Computed values

Task: estimate the hybrid DFT (HSE06) result for AgHfF7 in P21, No. 4.
Answer: calculated band gap 2.3 eV

Q: What does DFT (r2SCAN) give for Hf6Ti2N9 in Immm, No. 71?
A: The energy of formation is -1.9 eV/atom.

Q: What does DFT (r2SCAN) give for the (110) surface plane of ErCo3Si2 in Imma, No. 74 (no spin)?
A: The surface energy is 2.5 J/m2.

Q: What does DFT (r2SCAN) give for Gd2YMg2Si3O11N in I-4, No. 82?
A: The density is 5.39 g/cm³, the energy above competing phases is 21 meV/atom and the cohesive energy is 6.49 eV/atom.

Task: estimate the r2SCAN+rVV10 result for LiBi2Te4 in R-3m, No. 166.
Answer: bulk modulus 34 GPa

Q: What does DFT (r2SCAN) give for the (021) surface plane of SrAu2SnSe4 in C2221, No. 20 (remark: may be polar)?
A: The surface energy is 0.4 J/m2.

Q: What does PET-MAD, anharmonic (SCPH), on a structure that the potential relaxed and DFT didn't give for ordered Bi2Se2.5S0.5 in C2/m, No. 12 (temperature: 300)?
A: The anharmonicity σ, without zero-point motion, at 300 K by SCPH in a learned potential is 0.36.

Q: What does hybrid DFT (HSE06) give for Mg5Zn2O7 in R-3m?
A: The net moment is 0.0 μB/atom.

Task: estimate the hybrid DFT (HSE06) result for CsNaSiAs2 in Cmme, No. 67.
Answer: calculated band gap 1.4 eV

Q: What does DFT (r2SCAN) give for HfZr4N4 in I4/m?
A: The energy of formation is -1.7 eV/atom.

Q: What does DFT (r2SCAN) give for Na3La8CuNb4O24 in P-1, No. 2?
A: The net moment is 0.0 μB/atom.

Task: estimate the DFT (r2SCAN) result for Cu3Au-type ScPt3.
Answer: density 16.63 g/cm³, energy above competing phases -134 meV/atom, cohesive energy 6.37 eV/atom and states at Fermi level 0.74 per eV per atom